Relaxed structures from a DFT study of the reaction Si(OEt)4 → Si(OEt)3* + OEt* (dissociative adsorption) on bare Si(100), with buckled dimers (p(2×2))

They can include metastable forms, forms that only their symmetry keeps from distorting, and reference structures, such as a clean host or a free molecule. Many lattices were held, and may come from another functional. Learned potentials proposed many of the starting structures, and made any amorphous part.

A slab (8 C, 36 H, 4 O and 57 Si atoms), relaxed in r2SCAN+rVV10 with the first 32 atoms held:
105
Lattice="10.8715 0 0 0 10.8715 0 0 0 30" pbc="T T F"
H 0.814 0.798 6.007
H 6.227 0.815 6
H 1.92 1.904 6.007
H 7.338 1.927 6
H 3.515 3.532 6.007
H 8.969 3.509 6
H 4.622 4.638 6.007
H 10.08 4.62 6
H 6.25 6.233 6.007
H 0.791 6.251 6
H 7.356 7.339 6.007
H 1.903 7.362 6
H 3.533 8.945 6
H 8.951 8.968 6.007
H 4.644 10.056 6
H 10.057 10.074 6.007
Si 0 0 6.928
Si 5.436 0 6.928
Si 2.718 2.718 6.928
Si 8.154 2.718 6.928
Si 0 5.436 6.928
Si 5.436 5.436 6.928
Si 2.718 8.154 6.928
Si 8.154 8.154 6.928
Si 4.077 1.359 8.287
Si 9.513 1.359 8.287
Si 1.359 4.077 8.287
Si 6.795 4.077 8.287
Si 4.077 6.795 8.287
Si 9.513 6.795 8.287
Si 1.359 9.513 8.287
Si 6.795 9.513 8.287
Si 8.147 0.011 9.645
Si 5.48 2.676 9.639
Si 10.825 2.767 9.642
Si 2.703 5.445 9.645
Si 8.164 5.428 9.646
Si 0.044 8.107 9.641
Si 5.393 8.197 9.638
Si 2.729 10.86 9.64
Si 1.338 1.381 10.893
Si 4.102 4.061 10.901
Si 6.773 6.82 10.904
Si 9.528 9.482 10.903
Si 6.822 1.348 11.092
Si 9.495 4.102 11.103
Si 1.368 6.765 11.101
Si 4.055 9.527 11.088
Si 2.721 2.713 12.218
Si 5.443 5.43 12.223
Si 8.166 8.139 12.234
Si 0.005 10.867 12.213
Si 8.15 2.734 12.511
Si 10.856 5.441 12.533
Si 2.719 8.139 12.49
Si 5.446 10.867 12.478
Si 9.658 1.348 13.738
Si 4.099 1.498 13.732
Si 4.224 6.792 13.749
Si 6.786 9.359 13.735
Si 1.21 9.489 13.736
Si 1.367 3.92 13.756
Si 6.662 4.135 13.75
Si 9.452 6.93 13.784
Si 2.061 0.652 14.457
Si 3.432 4.732 14.478
Si 8.833 10.168 14.468
Si 7.509 6.061 14.84
Si 0.489 2.207 15.168
Si 5.014 3.154 15.167
Si 5.836 7.752 15.198
Si 10.411 8.612 15.184
H 9.166 4.125 15.651
H 10.648 5.997 16.423
O 7.948 5.512 16.57
C 9.082 4.532 16.662
H 0.265 4.448 17.139
C 10.347 5.205 17.113
H 3.227 5.571 17.23
H 7.127 9.347 17.239
H 8.744 3.747 17.337
H 5.157 4.146 17.888
O 5.7 6.149 18.008
Si 7.307 6.203 18.008
H 10.241 5.634 18.111
O 7.915 7.675 18.143
C 3.446 5.384 18.287
C 7.329 8.978 18.251
H 9.248 9.917 18.44
C 4.901 5.041 18.469
H 2.824 4.549 18.622
H 6.367 8.904 18.771
H 3.177 6.28 18.851
H 7.892 0.016 19.047
C 8.299 9.876 18.979
O 7.931 5.225 19.142
H 5.137 4.851 19.522
H 8.489 9.51 19.993
H 9.205 6.484 20.182
C 8.479 5.686 20.382
H 9.016 4.837 20.813
H 6.86 7.023 20.886
C 7.399 6.176 21.322
H 6.681 5.381 21.535
H 7.84 6.507 22.266

A slab (8 C, 36 H, 4 O and 57 Si atoms), relaxed in r2SCAN+rVV10 with the first 32 atoms held:
105
Lattice="10.8715 0 0 0 10.8715 0 0 0 30" pbc="T T F"
H 0.814 0.798 6.007
H 6.227 0.815 6
H 1.92 1.904 6.007
H 7.338 1.927 6
H 3.515 3.532 6.007
H 8.969 3.509 6
H 4.622 4.638 6.007
H 10.08 4.62 6
H 6.25 6.233 6.007
H 0.791 6.251 6
H 7.356 7.339 6.007
H 1.903 7.362 6
H 3.533 8.945 6
H 8.951 8.968 6.007
H 4.644 10.056 6
H 10.057 10.074 6.007
Si 0 0 6.928
Si 5.436 0 6.928
Si 2.718 2.718 6.928
Si 8.154 2.718 6.928
Si 0 5.436 6.928
Si 5.436 5.436 6.928
Si 2.718 8.154 6.928
Si 8.154 8.154 6.928
Si 4.077 1.359 8.287
Si 9.513 1.359 8.287
Si 1.359 4.077 8.287
Si 6.795 4.077 8.287
Si 4.077 6.795 8.287
Si 9.513 6.795 8.287
Si 1.359 9.513 8.287
Si 6.795 9.513 8.287
Si 8.142 0.005 9.643
Si 5.48 2.661 9.633
Si 10.834 2.763 9.647
Si 2.701 5.446 9.64
Si 8.191 5.417 9.638
Si 0.019 8.117 9.648
Si 5.396 8.198 9.637
Si 2.72 0.012 9.651
Si 1.344 1.408 10.939
Si 4.086 4.034 10.878
Si 6.799 6.812 10.87
Si 9.498 9.486 10.936
Si 6.824 1.334 11.092
Si 9.515 4.095 11.115
Si 1.351 6.771 11.081
Si 4.063 9.55 11.08
Si 5.509 5.362 12.116
Si 10.864 10.869 12.227
Si 2.714 2.763 12.284
Si 8.128 8.126 12.27
Si 2.695 8.172 12.435
Si 5.421 0.024 12.51
Si 8.158 2.71 12.497
Si 0.012 5.445 12.546
Si 4.192 6.683 13.484
Si 6.665 4.088 13.71
Si 1.227 9.529 13.738
Si 9.665 1.361 13.763
Si 4.118 1.561 13.782
Si 1.435 4.007 13.845
Si 9.457 6.909 13.781
Si 6.791 9.417 13.799
Si 2.06 0.727 14.444
Si 8.888 10.168 14.534
Si 3.445 4.902 14.791
Si 7.641 5.872 14.902
Si 5.888 7.503 14.884
Si 0.486 2.263 15.178
Si 5.072 3.181 15.238
Si 10.448 8.58 15.174
H 3.972 9.65 15.697
H 8.708 3.658 16.199
O 3.375 5.857 16.396
O 7.861 5.542 16.509
H 10.521 5.292 16.755
Si 4.574 7.101 16.791
C 3.775 9.698 16.778
H 2.778 10.133 16.913
H 2.022 4.439 17.026
C 8.575 4.407 16.996
H 4.849 0.668 17.066
O 3.709 8.373 17.319
H 5.824 10.084 17.323
C 9.912 4.842 17.547
C 2.743 5.097 17.519
C 4.832 10.523 17.473
H 7.955 3.943 17.772
H 10.456 3.984 17.954
H 3.537 4.498 17.968
O 5.26 6.327 18.045
H 1.359 6.679 17.993
H 6.845 7.675 18.211
H 9.774 5.589 18.333
C 2.073 6.023 18.496
H 4.634 10.581 18.546
C 6.317 6.921 18.812
H 7.035 6.124 19.019
H 2.795 6.632 19.04
H 1.528 5.409 19.218
H 5.045 8.311 19.862
C 5.766 7.521 20.086
H 5.266 6.755 20.683
H 6.576 7.949 20.684

A slab (8 C, 36 H, 4 O and 57 Si atoms), relaxed in r2SCAN+rVV10 with the first 32 atoms held:
105
Lattice="10.8715 0 0 0 10.8715 0 0 0 30" pbc="T T F"
H 0.814 0.797 6.007
H 6.227 0.815 6
H 1.92 1.904 6.007
H 7.338 1.927 6
H 3.515 3.532 6.007
H 8.969 3.509 6
H 4.622 4.638 6.007
H 10.08 4.62 6
H 6.25 6.233 6.007
H 0.791 6.251 6
H 7.356 7.339 6.007
H 1.903 7.362 6
H 3.533 8.945 6
H 8.951 8.968 6.007
H 4.644 10.056 6
H 10.057 10.074 6.007
Si 0 0 6.928
Si 5.436 0 6.928
Si 2.718 2.718 6.928
Si 8.154 2.718 6.928
Si 0 5.436 6.928
Si 5.436 5.436 6.928
Si 2.718 8.154 6.928
Si 8.154 8.154 6.928
Si 4.077 1.359 8.287
Si 9.513 1.359 8.287
Si 1.359 4.077 8.287
Si 6.795 4.077 8.287
Si 4.077 6.795 8.287
Si 9.513 6.795 8.287
Si 1.359 9.513 8.287
Si 6.795 9.513 8.287
Si 8.145 0.014 9.644
Si 5.481 2.674 9.643
Si 10.824 2.765 9.641
Si 2.707 5.443 9.644
Si 8.164 5.425 9.646
Si 0.042 8.108 9.641
Si 5.392 8.198 9.636
Si 2.73 10.86 9.641
Si 1.34 1.383 10.894
Si 4.103 4.06 10.905
Si 6.772 6.82 10.897
Si 9.528 9.489 10.902
Si 6.82 1.344 11.1
Si 9.489 4.094 11.102
Si 1.37 6.764 11.094
Si 4.06 9.529 11.089
Si 0.005 0 12.215
Si 2.72 2.715 12.222
Si 5.443 5.436 12.223
Si 8.159 8.147 12.223
Si 8.145 2.731 12.521
Si 10.857 5.436 12.515
Si 2.722 8.138 12.481
Si 5.452 10.858 12.492
Si 4.095 1.494 13.735
Si 4.225 6.797 13.743
Si 9.461 6.934 13.748
Si 1.216 9.486 13.727
Si 9.66 1.343 13.751
Si 1.357 3.921 13.755
Si 6.652 4.142 13.759
Si 6.786 9.342 13.758
Si 2.057 0.65 14.457
Si 3.414 4.744 14.468
Si 8.849 10.146 14.469
Si 7.534 6.074 14.821
Si 0.493 2.214 15.184
Si 4.985 3.166 15.17
Si 5.832 7.731 15.232
Si 10.435 8.585 15.177
H 8.886 3.913 15.467
C 8.893 4.231 16.511
O 8.13 5.529 16.505
H 9.912 4.477 16.801
H 0.578 6.051 16.818
H 7.241 10.418 16.809
H 7.21 3.04 17.129
H 8.807 2.285 17.304
C 8.251 3.22 17.416
H 5.596 5.209 17.358
O 7.994 7.95 17.571
C 7.582 10.303 17.843
C 0.869 6.065 17.873
H 1.82 6.603 17.935
H 8.658 10.493 17.886
Si 8.102 6.398 17.988
H 1.024 5.038 18.217
H 6.191 8.711 18.241
H 10.52 7.781 18.322
C 7.261 8.92 18.349
H 7.066 0.181 18.45
C 5.56 5.54 18.404
H 4.977 6.468 18.437
H 8.299 3.524 18.464
C 10.705 6.775 18.716
O 9.468 6.035 18.754
H 3.928 4.26 18.925
O 6.892 5.822 18.876
H 5.521 3.544 19.204
C 4.945 4.47 19.269
H 7.536 8.816 19.406
H 0.168 6.859 19.754
H 4.906 4.787 20.314

A slab (8 C, 36 H, 4 O and 57 Si atoms), relaxed in r2SCAN+rVV10 with the first 32 atoms held:
105
Lattice="10.8715 0 0 0 10.8715 0 0 0 30" pbc="T T F"
H 0.814 0.797 6.007
H 6.227 0.815 6
H 1.92 1.904 6.007
H 7.338 1.927 6
H 3.515 3.532 6.007
H 8.969 3.509 6
H 4.622 4.638 6.007
H 10.08 4.62 6
H 6.25 6.233 6.007
H 0.791 6.251 6
H 7.356 7.339 6.007
H 1.903 7.362 6
H 3.533 8.945 6
H 8.951 8.968 6.007
H 4.644 10.056 6
H 10.057 10.074 6.007
Si 0 0 6.928
Si 5.436 0 6.928
Si 2.718 2.718 6.928
Si 8.154 2.718 6.928
Si 0 5.436 6.928
Si 5.436 5.436 6.928
Si 2.718 8.154 6.928
Si 8.154 8.154 6.928
Si 4.077 1.359 8.287
Si 9.513 1.359 8.287
Si 1.359 4.077 8.287
Si 6.795 4.077 8.287
Si 4.077 6.795 8.287
Si 9.513 6.795 8.287
Si 1.359 9.513 8.287
Si 6.795 9.513 8.287
Si 8.144 0.013 9.645
Si 5.481 2.672 9.642
Si 10.825 2.766 9.641
Si 2.705 5.443 9.644
Si 8.163 5.427 9.646
Si 0.04 8.109 9.642
Si 5.394 8.198 9.637
Si 2.731 10.861 9.641
Si 1.342 1.385 10.892
Si 4.103 4.059 10.902
Si 6.776 6.825 10.901
Si 9.526 9.489 10.904
Si 6.818 1.342 11.1
Si 9.489 4.095 11.102
Si 1.368 6.765 11.093
Si 4.061 9.53 11.089
Si 0.005 0.004 12.209
Si 2.721 2.716 12.225
Si 5.442 5.436 12.215
Si 8.162 8.15 12.237
Si 8.145 2.729 12.517
Si 10.857 5.436 12.517
Si 2.72 8.141 12.476
Si 5.45 10.859 12.497
Si 9.656 1.34 13.746
Si 4.099 1.5 13.743
Si 6.651 4.142 13.748
Si 4.219 6.792 13.733
Si 1.221 9.497 13.719
Si 1.352 3.919 13.757
Si 9.466 6.931 13.758
Si 6.778 9.342 13.773
Si 2.058 0.66 14.459
Si 3.408 4.745 14.467
Si 8.839 10.15 14.48
Si 7.536 6.064 14.817
Si 0.483 2.215 15.186
Si 4.989 3.178 15.174
Si 5.827 7.715 15.226
Si 10.441 8.595 15.167
H 8.763 3.819 15.51
C 8.819 4.176 16.54
O 8.1 5.496 16.51
H 9.856 4.395 16.782
H 0.593 5.879 16.78
H 6.925 10.301 17.004
H 7.125 3.059 17.257
H 8.705 2.264 17.407
H 5.579 5.339 17.417
O 8.114 7.936 17.422
C 8.179 3.219 17.504
C 0.888 5.91 17.834
H 1.869 6.391 17.878
Si 8.151 6.42 17.957
H 9.129 9.622 17.962
C 7.006 9.996 18.052
H 0.983 4.886 18.208
H 10.639 7.701 18.213
C 8.208 9.106 18.256
H 6.081 9.483 18.324
H 8.272 3.558 18.538
C 5.582 5.683 18.459
H 5.03 6.628 18.498
H 7.105 0.023 18.668
O 9.499 6.037 18.747
C 10.772 6.706 18.655
O 6.935 5.933 18.888
H 3.929 4.464 19.057
H 5.506 3.695 19.278
H 8.303 8.809 19.309
C 4.965 4.641 19.357
H 0.254 6.824 19.683
H 4.979 4.967 20.399

A slab (8 C, 36 H, 4 O and 57 Si atoms), relaxed in r2SCAN+rVV10 with the first 32 atoms held:
105
Lattice="10.8715 0 0 0 10.8715 0 0 0 30" pbc="T T F"
H 0.814 0.797 6.007
H 6.227 0.815 6
H 1.92 1.904 6.007
H 7.338 1.927 6
H 3.515 3.532 6.007
H 8.969 3.509 6
H 4.622 4.638 6.007
H 10.08 4.62 6
H 6.25 6.233 6.007
H 0.791 6.251 6
H 7.356 7.339 6.007
H 1.903 7.362 6
H 3.533 8.945 6
H 8.951 8.968 6.007
H 4.644 10.056 6
H 10.057 10.074 6.007
Si 0 0 6.928
Si 5.436 0 6.928
Si 2.718 2.718 6.928
Si 8.154 2.718 6.928
Si 0 5.436 6.928
Si 5.436 5.436 6.928
Si 2.718 8.154 6.928
Si 8.154 8.154 6.928
Si 4.077 1.359 8.287
Si 9.513 1.359 8.287
Si 1.359 4.077 8.287
Si 6.795 4.077 8.287
Si 4.077 6.795 8.287
Si 9.513 6.795 8.287
Si 1.359 9.513 8.287
Si 6.795 9.513 8.287
Si 8.142 0.013 9.639
Si 5.481 2.674 9.635
Si 10.826 2.763 9.644
Si 2.711 5.444 9.646
Si 8.168 5.426 9.645
Si 0.049 8.106 9.639
Si 5.392 8.192 9.643
Si 2.725 10.86 9.645
Si 1.345 1.389 10.905
Si 4.108 4.056 10.901
Si 6.772 6.806 10.906
Si 9.54 9.496 10.887
Si 6.814 1.344 11.088
Si 9.496 4.102 11.104
Si 1.379 6.772 11.1
Si 4.048 9.523 11.093
Si 10.869 0.004 12.219
Si 2.721 2.728 12.223
Si 5.435 5.436 12.237
Si 8.161 8.161 12.205
Si 5.419 0.008 12.476
Si 8.138 2.732 12.5
Si 0.016 5.429 12.519
Si 2.718 8.141 12.515
Si 9.656 1.384 13.739
Si 4.073 1.505 13.743
Si 4.212 6.743 13.749
Si 9.497 6.942 13.741
Si 6.783 9.38 13.71
Si 1.429 3.94 13.758
Si 6.616 4.049 13.784
Si 1.198 9.508 13.754
Si 2.022 0.693 14.467
Si 7.441 6.11 14.468
Si 8.814 10.218 14.457
Si 3.35 4.826 14.836
Si 5.893 7.712 15.134
Si 0.459 2.274 15.17
Si 10.364 8.643 15.18
Si 4.991 3.105 15.253
H 1.143 6.132 15.47
O 2.786 5.446 16.514
C 1.468 6.173 16.511
H 3.25 8.8 16.521
H 1.687 7.205 16.775
H 7.638 4.365 17.039
H 0.327 4.475 17.184
H 10.4 6.056 17.314
O 5.222 5.433 17.44
C 0.479 5.528 17.439
H 3.89 10.152 17.446
C 3.338 9.21 17.533
H 2.503 3.035 17.667
H 2.337 9.422 17.919
Si 3.707 5.6 17.956
H 6.853 6.554 17.959
H 5.085 8.065 18.009
C 7.34 4.457 18.088
C 6.386 5.612 18.269
H 4.745 2.33 18.436
H 6.883 3.514 18.393
C 4.096 8.266 18.436
H 0.786 5.616 18.484
O 3.384 7.028 18.623
C 2.776 3.147 18.724
H 8.237 4.625 18.691
H 3.533 1.162 18.984
O 3.161 4.506 18.996
C 3.884 2.192 19.095
H 1.877 2.963 19.319
H 6.084 5.708 19.321
H 4.224 8.696 19.434
H 4.193 2.343 20.132

A slab (8 C, 36 H, 4 O and 57 Si atoms), relaxed in r2SCAN+rVV10 with the first 32 atoms held:
105
Lattice="10.8715 0 0 0 10.8715 0 0 0 30" pbc="T T F"
H 0.814 0.798 6.007
H 6.227 0.815 6
H 1.92 1.904 6.007
H 7.338 1.927 6
H 3.515 3.532 6.007
H 8.969 3.509 6
H 4.622 4.638 6.007
H 10.08 4.62 6
H 6.25 6.233 6.007
H 0.791 6.251 6
H 7.356 7.339 6.007
H 1.903 7.362 6
H 3.533 8.945 6
H 8.951 8.968 6.007
H 4.644 10.056 6
H 10.057 10.074 6.007
Si 0 0 6.928
Si 5.436 0 6.928
Si 2.718 2.718 6.928
Si 8.154 2.718 6.928
Si 0 5.436 6.928
Si 5.436 5.436 6.928
Si 2.718 8.154 6.928
Si 8.154 8.154 6.928
Si 4.077 1.359 8.287
Si 9.513 1.359 8.287
Si 1.359 4.077 8.287
Si 6.795 4.077 8.287
Si 4.077 6.795 8.287
Si 9.513 6.795 8.287
Si 1.359 9.513 8.287
Si 6.795 9.513 8.287
Si 8.145 0.016 9.644
Si 5.481 2.675 9.643
Si 10.825 2.764 9.641
Si 2.708 5.443 9.644
Si 8.164 5.425 9.645
Si 0.042 8.109 9.641
Si 5.393 8.198 9.636
Si 2.73 10.86 9.641
Si 1.34 1.383 10.895
Si 4.107 4.063 10.907
Si 6.774 6.82 10.898
Si 9.529 9.492 10.9
Si 6.82 1.347 11.101
Si 9.49 4.093 11.102
Si 1.371 6.765 11.094
Si 4.06 9.529 11.089
Si 0.007 -0.001 12.218
Si 2.721 2.716 12.221
Si 5.447 5.437 12.228
Si 8.161 8.151 12.22
Si 8.146 2.732 12.525
Si 10.857 5.436 12.513
Si 2.722 8.139 12.481
Si 5.452 10.86 12.492
Si 4.095 1.495 13.735
Si 4.225 6.799 13.744
Si 9.462 6.937 13.743
Si 1.215 9.483 13.73
Si 9.659 1.341 13.753
Si 1.356 3.921 13.753
Si 6.659 4.146 13.767
Si 6.787 9.343 13.756
Si 2.058 0.648 14.458
Si 3.411 4.747 14.468
Si 8.85 10.144 14.476
Si 7.537 6.086 14.825
Si 0.495 2.212 15.179
Si 4.982 3.171 15.166
Si 5.83 7.737 15.232
Si 10.437 8.578 15.181
H 8.981 3.993 15.471
C 8.952 4.297 16.519
O 8.153 5.571 16.512
H 9.957 4.568 16.839
H 7.127 10.419 16.802
H 7.282 3.059 17.076
H 0.724 6.141 17.077
H 8.891 2.338 17.291
H 5.62 5.137 17.334
C 8.31 3.26 17.394
O 7.983 7.991 17.58
C 7.523 10.338 17.819
H 8.595 10.553 17.802
Si 8.082 6.437 17.994
C 0.9 6.176 18.157
H 4.934 6.418 18.343
H 1.827 6.736 18.316
H 6.195 8.72 18.327
H 7.023 0.218 18.437
H 8.319 3.555 18.445
C 5.547 5.51 18.364
H 10.453 7.858 18.431
C 7.264 8.959 18.372
H 1.036 5.159 18.533
O 9.429 6.081 18.796
H 3.948 4.195 18.9
O 6.856 5.855 18.853
C 10.633 6.869 18.869
H 5.559 3.55 19.248
C 4.947 4.456 19.258
H 7.596 8.887 19.415
H 10.856 6.991 19.933
H 4.871 4.816 20.287

A slab (8 C, 36 H, 4 O and 57 Si atoms), relaxed in r2SCAN+rVV10 with the first 32 atoms held:
105
Lattice="10.8715 0 0 0 10.8715 0 0 0 30" pbc="T T F"
H 0.814 0.797 6.007
H 6.227 0.815 6
H 1.92 1.904 6.007
H 7.338 1.927 6
H 3.515 3.532 6.007
H 8.969 3.509 6
H 4.622 4.638 6.007
H 10.08 4.62 6
H 6.25 6.233 6.007
H 0.791 6.251 6
H 7.356 7.339 6.007
H 1.903 7.362 6
H 3.533 8.945 6
H 8.951 8.968 6.007
H 4.644 10.056 6
H 10.057 10.074 6.007
Si 0 0 6.928
Si 5.436 0 6.928
Si 2.718 2.718 6.928
Si 8.154 2.718 6.928
Si 0 5.436 6.928
Si 5.436 5.436 6.928
Si 2.718 8.154 6.928
Si 8.154 8.154 6.928
Si 4.077 1.359 8.287
Si 9.513 1.359 8.287
Si 1.359 4.077 8.287
Si 6.795 4.077 8.287
Si 4.077 6.795 8.287
Si 9.513 6.795 8.287
Si 1.359 9.513 8.287
Si 6.795 9.513 8.287
Si 8.137 0.009 9.649
Si 5.467 2.683 9.645
Si 10.847 2.751 9.635
Si 8.169 5.421 9.639
Si 2.701 5.455 9.648
Si 0.034 8.122 9.649
Si 5.395 8.189 9.636
Si 2.738 10.853 9.639
Si 1.356 1.369 10.901
Si 4.075 4.055 10.915
Si 6.777 6.805 10.899
Si 9.53 9.506 10.926
Si 6.794 1.338 11.094
Si 9.516 4.094 11.072
Si 1.38 6.797 11.102
Si 4.058 9.51 11.089
Si 2.732 2.686 12.238
Si 5.417 5.448 12.215
Si 8.141 8.152 12.237
Si 0.046 10.851 12.233
Si 8.19 2.7 12.456
Si 0.003 5.439 12.489
Si 2.704 8.174 12.528
Si 5.411 10.863 12.498
Si 9.658 1.329 13.721
Si 1.405 3.959 13.719
Si 6.764 4.136 13.683
Si 4.227 6.791 13.749
Si 3.892 1.32 13.755
Si 9.528 6.942 13.762
Si 6.767 9.365 13.756
Si 1.309 9.646 13.78
Si 8.828 10.164 14.449
Si 7.462 6.202 14.492
Si 3.315 4.862 14.717
Si 4.971 3.149 14.81
Si 0.649 2.118 14.992
Si 10.439 8.664 15.093
Si 2.296 0.367 15.224
Si 5.851 7.733 15.22
H 1.607 6.85 16.074
O 0.16 2.766 16.451
H 8.394 2.178 16.625
O 3.304 4.799 16.558
H 4.828 0.27 17.015
Si 4.413 3.523 17.038
C 1.972 6.758 17.102
H 10.472 0.896 17.193
H 6.716 5.265 17.184
H 2.86 7.386 17.209
H 1.382 4.67 17.313
C 10.384 1.965 17.441
C 2.246 5.326 17.452
C 8.931 2.374 17.559
O 3.385 2.481 17.722
H 1.183 7.15 17.748
H 8.862 3.445 17.769
C 4.959 0.619 18.044
H 5.84 1.268 18.096
O 5.348 4.092 18.233
C 6.368 5.1 18.212
H 5.034 6.793 18.217
H 8.435 1.825 18.365
H 0.042 2.123 18.389
H 2.848 0.672 18.455
C 3.715 1.336 18.52
H 2.643 5.205 18.463
H 5.151 10.617 18.675
H 7.207 4.705 18.791
C 5.851 6.382 18.817
H 6.646 7.132 18.839
H 3.828 1.672 19.558
H 5.498 6.207 19.837

A slab (8 C, 36 H, 4 O and 57 Si atoms), relaxed in r2SCAN+rVV10 with the first 32 atoms held:
105
Lattice="10.8715 0 0 0 10.8715 0 0 0 30" pbc="T T F"
H 0.814 0.797 6.007
H 6.227 0.815 6
H 1.92 1.904 6.007
H 7.338 1.927 6
H 3.515 3.532 6.007
H 8.969 3.509 6
H 4.622 4.638 6.007
H 10.08 4.62 6
H 6.25 6.233 6.007
H 0.791 6.251 6
H 7.356 7.339 6.007
H 1.903 7.362 6
H 3.533 8.945 6
H 8.951 8.968 6.007
H 4.644 10.056 6
H 10.057 10.074 6.007
Si 0 0 6.928
Si 5.436 0 6.928
Si 2.718 2.718 6.928
Si 8.154 2.718 6.928
Si 0 5.436 6.928
Si 5.436 5.436 6.928
Si 2.718 8.154 6.928
Si 8.154 8.154 6.928
Si 4.077 1.359 8.287
Si 9.513 1.359 8.287
Si 1.359 4.077 8.287
Si 6.795 4.077 8.287
Si 4.077 6.795 8.287
Si 9.513 6.795 8.287
Si 1.359 9.513 8.287
Si 6.795 9.513 8.287
Si 8.138 0.008 9.65
Si 5.465 2.684 9.646
Si 10.848 2.751 9.634
Si 8.168 5.422 9.639
Si 2.7 5.457 9.649
Si 0.035 8.12 9.648
Si 5.394 8.191 9.636
Si 2.739 10.852 9.637
Si 1.36 1.372 10.897
Si 4.071 4.054 10.918
Si 6.774 6.807 10.898
Si 9.533 9.504 10.925
Si 6.792 1.338 11.093
Si 9.519 4.096 11.07
Si 1.379 6.797 11.106
Si 4.057 9.511 11.09
Si 2.728 2.686 12.245
Si 5.413 5.449 12.213
Si 8.139 8.153 12.237
Si 0.055 10.85 12.225
Si 8.193 2.701 12.448
Si 0.009 5.433 12.494
Si 2.703 8.179 12.532
Si 5.407 10.866 12.499
Si 9.66 1.319 13.701
Si 1.391 3.936 13.739
Si 6.769 4.141 13.672
Si 3.893 1.324 13.762
Si 4.219 6.787 13.75
Si 9.534 6.945 13.761
Si 6.759 9.364 13.755
Si 1.316 9.659 13.788
Si 8.824 10.159 14.438
Si 7.465 6.209 14.483
Si 3.307 4.854 14.719
Si 4.982 3.157 14.804
Si 0.633 2.069 15.023
Si 10.441 8.672 15.088
Si 5.846 7.731 15.215
Si 2.317 0.363 15.255
H 9.477 3.787 15.647
H 1.238 6.454 16.02
O 0.089 2.596 16.512
H 8.435 1.678 16.55
C 9.767 3.371 16.627
O 3.318 4.799 16.568
Si 4.458 3.542 17.036
C 1.685 6.544 17.015
H 2.45 7.325 16.982
H 4.913 0.282 17.062
C 8.641 2.536 17.198
H 6.648 5.459 17.182
H 7.724 3.126 17.279
H 9.984 4.227 17.281
H 1.497 4.422 17.474
C 2.234 5.229 17.481
O 3.455 2.49 17.733
H 0.889 6.87 17.689
C 5.033 0.643 18.088
H 5.909 1.299 18.141
H 8.907 2.158 18.189
O 5.4 4.143 18.211
C 6.316 5.245 18.207
H 4.836 6.813 18.215
H 2.916 0.69 18.483
C 3.78 1.355 18.548
H 2.701 5.291 18.468
H 5.227 10.649 18.729
H 7.189 4.926 18.784
C 5.678 6.467 18.822
H 6.404 7.283 18.864
H 3.884 1.704 19.582
H 5.33 6.247 19.835

A slab (8 C, 36 H, 4 O and 57 Si atoms), relaxed in r2SCAN+rVV10 with the first 32 atoms held:
105
Lattice="10.8715 0 0 0 10.8715 0 0 0 30" pbc="T T F"
H 0.814 0.797 6.007
H 6.227 0.815 6
H 1.92 1.904 6.007
H 7.338 1.927 6
H 3.515 3.532 6.007
H 8.969 3.509 6
H 4.622 4.638 6.007
H 10.08 4.62 6
H 6.25 6.233 6.007
H 0.791 6.251 6
H 7.356 7.339 6.007
H 1.903 7.362 6
H 3.533 8.945 6
H 8.951 8.968 6.007
H 4.644 10.056 6
H 10.057 10.074 6.007
Si 0 0 6.928
Si 5.436 0 6.928
Si 2.718 2.718 6.928
Si 8.154 2.718 6.928
Si 0 5.436 6.928
Si 5.436 5.436 6.928
Si 2.718 8.154 6.928
Si 8.154 8.154 6.928
Si 4.077 1.359 8.287
Si 9.513 1.359 8.287
Si 1.359 4.077 8.287
Si 6.795 4.077 8.287
Si 4.077 6.795 8.287
Si 9.513 6.795 8.287
Si 1.359 9.513 8.287
Si 6.795 9.513 8.287
Si 5.464 2.683 9.646
Si 10.847 2.751 9.637
Si 8.171 5.421 9.637
Si 2.7 5.456 9.648
Si 0.036 8.119 9.646
Si 5.394 8.193 9.637
Si 2.739 10.856 9.638
Si 8.137 0.009 9.651
Si 1.361 1.374 10.903
Si 4.069 4.052 10.917
Si 6.781 6.809 10.892
Si 9.536 9.504 10.923
Si 6.79 1.337 11.095
Si 9.512 4.092 11.073
Si 1.378 6.796 11.103
Si 4.06 9.52 11.09
Si 5.424 5.445 12.199
Si 8.144 8.152 12.236
Si 0.06 10.843 12.225
Si 2.726 2.69 12.255
Si 5.41 0 12.51
Si 8.187 2.695 12.456
Si 0.003 5.431 12.489
Si 2.702 8.186 12.519
Si 9.658 1.304 13.702
Si 1.377 3.941 13.743
Si 6.757 4.137 13.682
Si 4.23 6.799 13.711
Si 3.892 1.33 13.778
Si 9.538 6.944 13.758
Si 6.77 9.365 13.76
Si 1.314 9.652 13.793
Si 8.848 10.132 14.448
Si 7.466 6.207 14.476
Si 3.297 4.889 14.679
Si 4.954 3.178 14.83
Si 0.629 2.061 15.028
Si 10.466 8.635 15.121
Si 5.844 7.723 15.201
Si 2.316 0.359 15.263
H 9.267 3.517 15.711
H 2.244 7.416 16.227
O 0.064 2.556 16.517
O 3.289 4.925 16.508
H 8.593 1.299 16.719
C 9.66 3.17 16.681
Si 4.387 3.657 17.046
H 1.292 5.188 16.963
H 6.842 5.184 17.066
H 4.778 0.427 17.272
C 8.691 2.202 17.327
H 9.796 4.062 17.307
C 2.247 5.566 17.34
C 2.374 7.06 17.253
H 7.698 2.653 17.422
H 3.346 7.4 17.615
O 3.322 2.688 17.768
H 1.586 7.526 17.851
C 6.541 5.066 18.116
O 5.347 4.274 18.197
H 5.561 6.979 18.242
C 4.806 0.801 18.3
H 9.045 1.907 18.318
H 2.404 5.18 18.349
H 5.693 1.427 18.436
H 2.664 0.916 18.487
C 3.538 1.559 18.624
H 7.329 4.506 18.629
H 7.255 6.99 18.722
C 6.33 6.408 18.768
H 4.901 10.812 18.97
H 3.55 1.923 19.657
H 6.039 6.286 19.814
